{"formula": "cubic Y2O3", "sg": "Ia-3", "case": "interstitial H, charge 0, spin 1/2, about C3 symmetry, nucleus: Y with 6 O at 2.26 to 2.33 Å and 1 H at 2.44 Å, 2.44 Å from the atom with the most spin, mean of 4 alike", "xc": "HSE06", "remark": "this charge is never the stable one; the isotropic part lacks core polarization", "⁸⁹Y Fermi contact coupling a_iso [MHz]": 7.86, "A_dip(⁸⁹Y) (A∥ = A_iso + 2A_dip) [MHz]": -0.32}